DFT results

With r²SCAN, we obtain for LaPd3Ga9 (C2/m) a mean Bader basin volume (La) of 21.5 Å³, a mean Bader basin volume (Pd) of 18.2 Å³ and a mean Bader basin volume (Ga) of 16.2 Å³.
Calculations on Rb2PH (Pnma) with r²SCAN+rVV10 yield a mean Bader basin volume (Rb) of 32.3 Å³, a mean Bader basin volume (P) of 47.6 Å³ and a mean Bader basin volume (H) of 11.2 Å³.
With r²SCAN+rVV10, we obtain for K4Na2BiSb (P-6m2) a mean Bader basin volume (K) of 26.5 Å³, a mean Bader basin volume (Na) of 14.3 Å³, a mean Bader basin volume (Bi) of 85.0 Å³ and a mean Bader basin volume (Sb) of 82.3 Å³.
With r²SCAN+U, we obtain for Sr3NiIrO6 (R-3c) a mean Bader basin volume (Sr) of 15.9 Å³, a mean Bader basin volume (Ni) of 10.9 Å³, a mean Bader basin volume (Ir) of 11.6 Å³ and a mean Bader basin volume (O) of 13.0 Å³.
With r²SCAN+rVV10, we obtain for LiTlPb2I6 (R3) a mean Bader basin volume (Li) of 4.3 Å³, a mean Bader basin volume (Tl) of 32.6 Å³, a mean Bader basin volume (Pb) of 27.1 Å³ and a mean Bader basin volume (I) of 51.6 Å³.
With r²SCAN, we obtain for CaRhIn5 (P4/mmm) a mean Bader basin volume (Ca) of 14.1 Å³, a mean Bader basin volume (Rh) of 21.9 Å³ and a mean Bader basin volume (In) of 25.3 Å³.
Calculations on MoGa5 (P6322) with r²SCAN yield a mean Bader basin volume (Mo) of 17.2 Å³ and a mean Bader basin volume (Ga) of 15.2 Å³.
With r²SCAN, we obtain for Cd2(SeO4)(OH)2 (C2/c) a mean Bader basin volume (Cd) of 15.4 Å³, a mean Bader basin volume (H) of 2.2 Å³, a mean Bader basin volume (Se) of 8.3 Å³ and a mean Bader basin volume (O) of 15.6 Å³.
Calculations on Ba2Ta15O32 (R-3) with r²SCAN yield a mean Bader basin volume (Ba) of 24.5 Å³, a mean Bader basin volume (Ta) of 10.3 Å³ and a mean Bader basin volume (O) of 13.2 Å³.
Calculations on Mg3Pd (Cmcm) with r²SCAN yield a mean Bader basin volume (Mg) of 9.7 Å³ and a mean Bader basin volume (Pd) of 49.6 Å³.
Calculations on Zr2AuAl (I4/mmm) with r²SCAN yield a mean Bader basin volume (Zr) of 16.0 Å³, a mean Bader basin volume (Au) of 26.9 Å³ and a mean Bader basin volume (Al) of 18.0 Å³.
With r²SCAN, we obtain for Y3MgAgAu2In2 (Amm2) a mean Bader basin volume (Y) of 16.5 Å³, a mean Bader basin volume (Mg) of 7.6 Å³, a mean Bader basin volume (Ag) of 29.1 Å³, a mean Bader basin volume (Au) of 33.7 Å³ and a mean Bader basin volume (In) of 25.8 Å³.
Calculations on (C3H5ON2)(NO3) (Cc) with r²SCAN+rVV10 yield a mean Bader basin volume (C) of 9.2 Å³, a mean Bader basin volume (H) of 3.6 Å³, a mean Bader basin volume (O) of 15.1 Å³ and a mean Bader basin volume (N) of 9.4 Å³.
Calculations on Mg8Ag2Al (Imm2) with r²SCAN yield a mean Bader basin volume (Mg) of 8.8 Å³, a mean Bader basin volume (Ag) of 51.7 Å³ and a mean Bader basin volume (Al) of 52.6 Å³.
Calculations on Y2Pd3CuAl4 (P-4m2) with r²SCAN yield a mean Bader basin volume (Y) of 16.2 Å³, a mean Bader basin volume (Pd) of 30.3 Å³, a mean Bader basin volume (Cu) of 20.4 Å³ and a mean Bader basin volume (Al) of 9.6 Å³.
With r²SCAN+U, we obtain for hureaulite (Mn5(HPO4)2(PO4)2·4H2O) a mean Bader basin volume (Mn) of 10.3 Å³, a mean Bader basin volume (H) of 1.5 Å³, a mean Bader basin volume (P) of 2.8 Å³ and a mean Bader basin volume (O) of 15.1 Å³.